Simulation summary

- Re4CoIr [Amm2]: r2SCAN formation energy per atom -0.1 eV per atom